Calculated properties

* the gas-phase reaction InCl2(NMe2) → InHCl2 + MeN=CH2: transition-state theory on CCSD(T)//PBE0-D3(BJ) (remark: not checked against measurements) log10 of the high-pressure-limit rate constant in s⁻¹ at 200 °C -5.1, log10 of the high-pressure-limit rate constant in s⁻¹ at 300 °C -1.8, log10 of the high-pressure-limit rate constant in s⁻¹ at 400 °C 0.5
* additional sodium atom in the amorphous LaAlO3 matrix, q = +1, average of the lowest-energy sites of the cells: r2SCAN (remark: this method missed its lab check; a learned potential made the glass) d_min(Na–X), X = any neighbouring atom 2.25 Å
* Ru5 adsorbed on single-layer 1T-PtSe2, putative global minimum, unreacted with the surface: PBEsol (remark: the same calculation in r2SCAN+rVV10 missed its lab check; rests on an intact structure that is metastable against reacting with the surface) energy released per atom when isolated adatoms aggregate into the cluster (positive if exothermic) 1.06 eV, adatom detachment energy (one atom, final state an isolated adatom) 1.36 eV, E_f/atom, referenced to the bulk metal 2.74 eV, E_bind per atom, free-atom reference (positive = stable) 5.03 eV
* polar orthorhombic (Pca21) Hf0.5Zr0.5O2 with La on 6.25% of the cation sites and compensating vacancies on 1.56% of the O sites, (001) film, -1% biaxial strain, one Hf15Zr15La2O63 SQS: r2SCAN (remark: not checked against measurements) a-axis length 5.245 Å, cell length b 5.027 Å, c 5.157 Å
* thermal atomic layer deposition of IrSi on the silicon-terminated (011) surface of IrSi (lattice constants b < a < c) from Ir(acac)(CO)2 followed by SiH3N(CH3)2, doses: 10 Pa for 2 s then 100 Pa for 10 s, with 5 s purges, acac: acetylacetonate: a mean-field microkinetic model on RPBE//rev-vdW-DF2 (worse than guessing on published processes) (remark: this model missed its lab check; growth from the precursor alone may be false; the precursor already loosens a ligand as it lands; the model has no sink for the precursor's carbon, so any that stays limits growth; saturation is unsure, as dense layers rebuild the surface; no growth of IrSi, with solid SiO2 favoured; that may be false, as this functional puts deposition too far uphill; not yet steady) net growth per cycle of iridium at a deposition temperature of 100 °C 0.00 atoms/nm², net growth per cycle of silicon at a deposition temperature of 100 °C 0.00 atoms/nm²
* *CHNH2 → *NH2 + *CH on the Si-terminated (112) facet of tetragonal-phase WSi2: optB88-vdW//rev-vdW-DF2 (remark: not checked against measurements; the surface itself rearranges) energy of reaction with all species adsorbed separately -1.47 eV
* hydrogen-terminated Si(001)-2×1 surface, reaction GeH4(g) + H* → GeH3* + H2(g) (exchange with a surface group; the molecule's Ge atom gives one of its own H atoms to the leaving group, and takes the surface's) at a surface Ge atom next to Si, surface cell area 2.36 nm²: r²SCAN+rVV10 (remark: not checked against measurements) binding energy before reaction (negative if bound) -0.19 eV, reaction energy with both reactants and products at infinite separation -0.42 eV, ΔE_rxn from the separated reactants to the adsorbed products, prior to desorption -0.44 eV, desorption energy of the volatile product 0.02 eV
* the reaction CH2CHCHC* → CHCHCHC* + H* on Co/Si-terminated CoSi(100): r²SCAN+rVV10//rev-vdW-DF2 (remark: the same calculation in rev-vdW-DF2 missed its lab check; the slab's lower magnetic state isn't used) reaction barrier measured from the adsorbed reactant 0.37 eV
* F occupying the oxygen site in amorphous 1:1:2 In-Ga-Zn oxide, nearest neighbors of the original O atom: Ga (1.92 Å), Zn (1.94 Å), Zn (2.03 Å), In (2.20 Å), EF = EC, vs. ½F2 and ½O2: HSE06 (relaxed in HSE06) (remark: a learned potential made the glass; not checked against measurements; one site in one model) energy required to form the defect in charge state +1 -0.58 eV
* CH3O(a) → CH3(a) + O(a) on NiSi(111)-Ni/Si: harmonic transition-state theory on RPBE//rev-vdW-DF2 log10 of the rate constant of the forward reaction in s⁻¹ at 200 °C -3.0, log10 of the rate constant of the forward reaction in s⁻¹ at 300 °C -0.1, log10 of the rate constant of the forward reaction in s⁻¹ at 400 °C 2.0, base-10 logarithm of the per-site reverse rate constant in s⁻¹ at 300 °C and unit coverages -11.3
* gas-phase dissociation SbH2(NHMe) → SbH2 + NHMe: PBE0-D3(BJ)//ωB97X-D3(BJ) (remark: not checked against measurements) 0 K bond dissociation energy 2.21 eV
* clean α-Al2O3(0001) surface, ordered monolayer of the phosphonic acid C4H11O3P (R-PO(OH)2 → RPO3H* + H*, R = butyl, H* on a surface anion), molecules packed at 2.56 per nm², 1 to a cell: BEEF-vdW on rev-vdW-DF2 geometries (remark: this kind of calculation missed its lab check; such changes were mostly too negative; protons moved, so the layer isn't quite the equation's product; includes a rearrangement of the surface) ΔWF upon coating (vacuum-level offset, band bending not included) -0.36 eV
* Ru (0001), bare, reaction Ru(C6H6)(chd) → C12H13Ru* + H* (by C-H scission; Ru(C6H6)(chd) = (benzene)(1,3-cyclohexadiene)ruthenium) at a full inhibitor layer of (dimethylamino)trimethylsilane (bound by SiMe3(NMe2) → SiC5H14N* + ½ H2; 1.9 per nm²), less one molecule per cell,, at a gas pressure of 10 Pa, in a 1.57 nm² simulation cell: transition-state theory on rev-vdW-DF2//r²SCAN+rVV10 (remark: not checked against measurements; a higher saddle may lie on the way; assumes that the H is carried off; with estimated vibrations) log10 of the net rate per site in s⁻¹ at 150 °C, ignoring competing reactions 4.2, log10 of the net rate per site in s⁻¹ at 250 °C, ignoring competing reactions 4.2, log10 of the net rate per site in s⁻¹ at 350 °C, ignoring competing reactions 4.1
* gas-phase dissociation InMe2(vinyl)⁺ → InMe2 + C2H3⁺: ωB97M-V//ωB97X-D3(BJ) (remark: not checked against measurements) 0 K dissociation energy 3.40 eV
* CuCl(110), ligand transfer Cl* + H(Me2amd) → Me2amd* + HCl (Me2amd = N,N'-dimethylacetamidinate), which hands Me2amd to a top Cu atom (originally bonded to 3 Cl), 1.60 nm² cell: rev-vdW-DF2//r²SCAN+rVV10 (remark: not checked against measurements; the product has a lower form; the whole slab distorted, so it may not be the real surface) energy of the separated products relative to the separated reactants 0.25 eV, energy to desorb the gaseous product 0.30 eV
* layered hexagonal AlN doped with 33.3 cat% In, held flat, -3% biaxial strain relative to the wurtzite phase's (0001) plane, one Al32In16N48 SQS cell: r2SCAN (remark: not checked against measurements) film energy relative to the wurtzite-type film 668.6 meV per formula unit
* clean TiN(100), bis(ethylcyclopentadienyl)ruthenium adsorbed on a full inhibitor layer of butylamine (bound by BuNH2 → C4H10N* + ½ H2; 5.6 per nm²), less one molecule per cell,, 1.78 nm² surface unit cell: rev-vdW-DF2//r²SCAN+rVV10 (remark: not checked against measurements) E_ads of the molecule (negative = bound) -0.78 eV
* CH3Cl adsorbed on the Al-terminated Al3Ta(110) surface: optB88-vdW//rev-vdW-DF2 (remark: the same calculation in rev-vdW-DF2 missed its lab check on binding energies) ΔG_ads (harmonic approximation, 200 °C, 10 Pa) 0.65 eV, ΔG_ads (harmonic approximation, 300 °C, 10 Pa) 0.86 eV, ΔG_ads (harmonic approximation, 400 °C, 10 Pa) 1.05 eV
* gas-phase reaction Sc(Me-amd)3 → ScH(Me-amd)2 + CH3NC(CH3)NCH2, Me-amd: N,N'-dimethylacetamidinate: PBE0-D3(BJ) (remark: not checked against measurements) ΔH_298K of reaction 326.0 kJ mol⁻¹, ΔrS(298 K, 1 bar) 184 J/(mol K)
* InAs (F-43m), perfect screw dislocation, Burgers vector 1/2⟨110⟩, line along ⟨110⟩, core structure: shuffle set, in the middle of a six-membered ring, dipole array with cores 21 Å apart: r2SCAN (remark: not checked against measurements; the cell has little or no gap, so it may not be converged) E_core (rc = b) 0.323 eV/Å, E/L (core + elastic) 0.597 eV/Å
* pair of neutral Se and Te atoms in vacuum, state: lowest found, energy reference: free atoms: scalar-relativistic MP2 (remark: not checked against measurements) interaction energy at a separation of 0.35 Å 7120.7 eV, interaction energy at a separation of 0.8 Å 532.6 eV, interaction energy at a separation of 0.9 Å 326.4 eV, interaction energy at a separation of 1 Å 205.9 eV, interaction energy at a separation of 1.1 Å 133.8 eV, interaction energy at a separation of 1.2 Å 88.47 eV
* adsorbate layer of CN on NbSi2(10-12) with Si termination, 1.53 nm² surface supercell: rev-vdW-DF2 (remark: the surface itself rearranges; at best metastable in rev-vdW-DF2; may be far too high, as forms that rebuild the surface were set aside) work function at a coverage of 13.0 per nm² 7.81 eV, mean Bader partial charge summed over each adsorbate, at 13.0 adsorbates per square nanometer -1.52 e
* pair of neutral Os and Pb atoms in vacuum, collision: head-on, energy: CM frame, electronic state: lowest found: scalar-relativistic MP2 (remark: not checked against measurements; lacks spin-orbit coupling, which matters here) classical turning point at 1 eV 2.022 Å, classical turning point at 3 eV 1.944 Å, classical turning point at 10 eV 1.794 Å, classical turning point at 30 eV 1.566 Å, classical turning point at 100 eV 1.296 Å
* 1T-ZrSe2 (monolayer, free-standing), defect: Ti adatom: r²SCAN+rVV10 (remark: depends on the cell's size; not checked against measurements) formation enthalpy of the neutral defect relative to hcp Ti 0.48 eV